First-principles data

When CaNiCu4 (P-6m2) is calculated with PBEsol, the mean density of states in a window of roughly ±0.4 eV centred on EF is 0.374 states/eV per atom. We ran PBEsol on Mg-site Zn in TiHf2Mg2 (I4/mmm, No. 139) (1 in 10) and found that its mean density of states in a window of roughly ±0.4 eV centred on EF is 0.756 states/eV per atom. We ran optPBE-vdW on NbTi3S8 (P-3m1, No. 164) and found that its mean density of states in a window of roughly ±0.4 eV centred on EF is 0.415 states/eV per atom and its formation energy referenced to the P-3m1 phases of TiS2 and NbS2 is 1.252 meV atom⁻¹. We ran HISS on a neutral vacancy on the In sublattice (11-fold site) in In3Co2 (P-3m1, No. 164) (30-atom cell) and found that its mean density of states in a window of roughly ±0.4 eV centred on EF is 0.233 states/eV per atom, its spin polarization near EF is -22.83 % and its maximum local spin moment is 1.941 Bohr magnetons. When Mo8W3Ta (Immm, No. 71) is calculated with r²SCAN, the mean density of states in a window of roughly ±0.4 eV centred on EF is 0.494 states/eV per atom. We ran PBEsol on Zr substituting for Hf (site 3 of 4) in Hf4TaNb3N8 (Pm) (1 in 8) and found that its mean density of states in a window of roughly ±0.4 eV centred on EF is 0.277 states/eV per atom. We ran LDA on a neutral vacancy on the Ge sublattice (site 2 of 2) in GeSiC3 (Cm, No. 8) (50-atom cell) and found that its mean density of states in a window of roughly ±0.4 eV centred on EF is 0.124 states/eV per atom. We ran r²SCAN on Ti-site Y in L12 Rh3Ti (25% Y) and found that its mean density of states in a window of roughly ±0.4 eV centred on EF is 0.864 states/eV per atom. When Pd8CuSi2 (Immm) is calculated with TASK, the mean density of states in a window of roughly ±0.4 eV centred on EF is 0.401 states/eV per atom. When InTe (Fm-3m) is calculated with LDA, the mean density of states in a window of roughly ±0.4 eV centred on EF is 0.454 states/eV per atom. When a neutral vacancy on the S sublattice (next to 2 Mo and 1 V) in TaMo2VS8 (Pmm2, No. 25) (24-atom cell) is calculated with PBEsol, the mean density of states in a window of roughly ±0.4 eV centred on EF is 0.462 states/eV per atom. We ran optPBE-vdW on AlZnRhIr (F-43m, No. 216) and found that its mean density of states in a window of roughly ±0.4 eV centred on EF is 0.312 states/eV per atom. We ran PBEsol on Ag substituting for Nb (site 2 of 2) in NbPt3 (P21/m) (1 in 8) and found that its mean density of states in a window of roughly ±0.4 eV centred on EF is 0.632 states/eV per atom. We ran PBEsol on GaNb2C (R-3m, No. 166) and found that its mean density of states in a window of roughly ±0.4 eV centred on EF is 0.462 states/eV per atom. When a neutral Fe vacancy in Ba3LaFe2O9 (P-3m1) (30-atom cell) is calculated with PBEsol, the mean density of states in a window of roughly ±0.4 eV centred on EF is 0.399 states/eV per atom, the spin polarization near EF is -35.88 %, the total magnetization of the cell is 12 Bohr magnetons and the maximum local spin moment is 2.238 Bohr magnetons. We ran TM on Cr3Si-type SnMo3 and found that its mean density of states in a window of roughly ±0.4 eV centred on EF is 0.582 states/eV per atom. When CuBaGe3 (I4mm, No. 107) is calculated with HISS, the mean density of states in a window of roughly ±0.4 eV centred on EF is 0.199 states/eV per atom. We ran vdW-DF3-opt2 on Ni substituting for Fe (site 5 of 5) in Mn2Fe5Co (R3m) (20% Ni) and found that its mean density of states in a window of roughly ±0.4 eV centred on EF is 1.592 states/eV per atom. When ZnNi3Ca2Si4 (P-4m2, No. 115) is calculated with r²SCAN, the mean density of states in a window of roughly ±0.4 eV centred on EF is 0.422 states/eV per atom. We ran r²SCAN+rVV10 on LiFePb2O6 (R3) (remark: doubtful: the cells may be in different spin or electronic states, so their differences needn't come from the stated change) and found that its mean density of states in a window of roughly ±0.4 eV centred on EF is 0.117 states/eV per atom, its spin polarization near EF is 98.26 % and its maximum local spin moment is 3.971 Bohr magnetons. We ran LDA on a neutral vacancy on the Sn sublattice in SnNi2Ti2 (P4_2/mnm, No. 136) (40-atom cell) and found that its mean density of states in a window of roughly ±0.4 eV centred on EF is 0.736 states/eV per atom. We ran PBEsol on Lu substituting for Gd in Ca2GdO3 (C2/m) (1 in 4) and found that its mean density of states in a window of roughly ±0.4 eV centred on EF is 0.331 states/eV per atom, its spin polarization near EF is -17.21 %, its total magnetization of the cell is 6.902 Bohr magnetons and its maximum local spin moment is 6.866 Bohr magnetons. We ran LDA on a neutral Nb antisite on the Te site (site 2 of 4) in W3NbSe4Te4 (Pm, No. 6) (24-atom cell) and found that its mean density of states in a window of roughly ±0.4 eV centred on EF is 0.452 states/eV per atom. When a neutral Cu antisite on the Pd site (12-fold site) in CuPd5As (P4/mmm, No. 123) (28-atom cell) is calculated with r²SCAN, the mean density of states in a window of roughly ±0.4 eV centred on EF is 0.497 states/eV per atom. We ran SCAN+rVV10 on Ir2La2O7 (Fd-3m, No. 227) and found that its mean density of states in a window of roughly ±0.4 eV centred on EF is 0.394 states/eV per atom. We ran r²SCAN on Y substituting for La (13-fold site) in La3Zn2 (I4/mmm) (1 in 15) and found that its mean density of states in a window of roughly ±0.4 eV centred on EF is 0.985 states/eV per atom. When Ti-site Sb in Cr2Ti (Fd-3m, No. 227) (25% Sb) is calculated with LDA, the mean density of states in a window of roughly ±0.4 eV centred on EF is 0.710 states/eV per atom. We ran rVV10 on Te-site Sb (site 4 of 4) in V3TaTe8 (P-6m2, No. 187) (1 in 24) and found that its mean density of states in a window of roughly ±0.4 eV centred on EF is 0.688 states/eV per atom, its spin polarization near EF is -3.61 % and its maximum local spin moment is 1.100 Bohr magnetons. When a neutral Mo antisite on the Ta site in Mo4NbTaP6 (P-6m2, No. 187) (48-atom cell) is calculated with PBEsol, the mean density of states in a window of roughly ±0.4 eV centred on EF is 0.421 states/eV per atom. When Sb-site As (9-fold site) in Pd2Sb (Cc, No. 9) (1 in 12) is calculated with r²SCAN, the mean density of states in a window of roughly ±0.4 eV centred on EF is 0.291 states/eV per atom. We ran HSE06 on Ga-site Si in Al3Ga2Mg2 (C2/m, No. 12) (1 in 8) and found that its mean density of states in a window of roughly ±0.4 eV centred on EF is 0.246 states/eV per atom. When Al3NiCoIr (P3m1, No. 156) is calculated with MS-B86bl, the mean density of states in a window of roughly ±0.4 eV centred on EF is 0.291 states/eV per atom, the spin polarization near EF is 32.38 % and the maximum local spin moment is 1.049 Bohr magnetons.